Computed values

[r²SCAN+rVV10] orthorhombic HfO7N2 (Immm, No. 71): ΔEf = -1.19 eV per atom
[r2SCAN meta-GGA] orthorhombic cobalt copper germanide Co2CuGe3 (Pnma, No. 62): ΔEf = 0.00 eV per atom
[r2SCAN meta-GGA] monoclinic SnFeZn5Cd2S9 (Cm, No. 8): ΔEf = -0.79 eV per atom
[r2SCAN meta-GGA] hexagonal SrIn2 intermetallic (P63/mmc, No. 194): ΔEf = -0.62 eV per atom
[HSE06 hybrid DFT] triclinic BaGeO2 (P-1, No. 2): ΔEf = -2.16 eV per atom
[r²SCAN+U] monoclinic ruthenium vanadium oxide RuV2O5 (P2/c, No. 13): ΔEf = -2.02 eV per atom
[r²SCAN+rVV10] orthorhombic copper manganese hafnium sulfide Cu2MnHfS4 (Pmc21, No. 26): ΔEf = -1.05 eV per atom
[r²SCAN+rVV10] orthorhombic niobium molybdenum manganese phosphide NbMoMn3P5 (C2221, No. 20): ΔEf = -0.65 eV per atom
[r2SCAN meta-GGA] InRuO3 (P31c): ΔEf = -1.31 eV per atom
[r2SCAN meta-GGA] TaIr3 (P63/mmc), no spin: ΔEf = -0.74 eV per atom
[r²SCAN+rVV10] Sc2VTe5 (Pc): ΔEf = -1.08 eV per atom
[r2SCAN meta-GGA] monoclinic niobium boride Nb5B3 (P2/m, No. 10): ΔEf = -0.64 eV per atom
[r²SCANh] monoclinic W4O11I2 (C2/c, No. 15): ΔEf = -1.98 eV per atom
[r²SCAN+U] monoclinic lanthanum copper oxide La4Cu4O9 (Pm, No. 6): ΔEf = -2.47 eV per atom
[r²SCAN+rVV10] triclinic Al2Zn2PN5 (P1, No. 1): ΔEf = -1.05 eV per atom
[r2SCAN meta-GGA] SrInO2(NO2) (P1): ΔEf = -1.58 eV per atom
[r²SCAN+U] Na2FeO3 (Cc): ΔEf = -1.63 eV per atom
[r2SCAN meta-GGA] tetragonal barium selenide BaSe3 (P-421m, No. 113): ΔEf = -1.24 eV per atom
[r2SCAN meta-GGA] HoNiPb5 (Cmcm): ΔEf = -0.17 eV per atom
[r²SCAN+rVV10] Ca5Bi6NiO12Cl6 (Pm): ΔEf = -2.09 eV per atom
[r2SCAN meta-GGA] La3AgO5 (Pbca): ΔEf = -3.08 eV per atom
[r²SCAN+rVV10] tetragonal lead oxide Pb3O2 (P4/nmm, No. 129): ΔEf = -1.00 eV per atom
[r2SCAN meta-GGA] triclinic CuBS2 (P-1, No. 2): ΔEf = -0.39 eV per atom
[r²SCAN+U] trigonal nickel rhenium oxide Ni10Re2O17 (P-3, No. 147): ΔEf = -1.37 eV per atom